Compound  Space group  Functional  Mean ε2 over 800–2500 nm (interband only, no Drude term)
YIr6Si4  P-6m2, hexagonal  DFT (r2SCAN)  26
La3BC2Br2  Pnma, orthorhombic  DFT (r2SCAN)  15
Zr2Al4C5  R-3m, rhombohedral  DFT (r2SCAN)  7.8
Zr5Ru4Rh  P4/mmm  DFT (r2SCAN)  35
HfZrCTe  P63mc, hexagonal  DFT (r2SCAN)  30
MnFe3Co4  P4/mmm  DFT (r2SCAN)  19
InTiS2  C2/m, monoclinic  DFT (r2SCAN)  17
HfPt3Al  C2/m, monoclinic  DFT (r2SCAN)  32
Zr2Pd2Ag  P4/mbm, tetragonal  DFT (r2SCAN)  36
Sr4Pt3Zn  Pmm2  DFT (r2SCAN)  18
discandium carbide  P-31m, trigonal  DFT (r2SCAN)  18
ZrVS4  C2/m  r2SCAN+rVV10  7.9
LaPtAl6  P4/mmm, tetragonal  DFT (r2SCAN)  35
YCuSi2  P21/m, monoclinic  DFT (r2SCAN)  43
Ba3Sn2Bi3  C2/m, monoclinic  r2SCAN+rVV10  18
Sc4IrAu3  P4/mmm, tetragonal  DFT (r2SCAN)  16
Hf2CS  R3m, rhombohedral  DFT (r2SCAN)  30
ThRu2GeSi  I4mm, tetragonal  DFT (r2SCAN)  15
MgPdAuZn  Pmmm, orthorhombic  DFT (r2SCAN)  17
BaPdSnGe2  I4mm, tetragonal  DFT (r2SCAN)  24
TaNi4Ga  C2/m, monoclinic  DFT (r2SCAN)  43
SbAs2  C2/m  r2SCAN+rVV10  38
Sc4RhGe8  Pmm2  DFT (r2SCAN)  47
KYB12  Fm-3m, cubic  DFT (r2SCAN)  0.05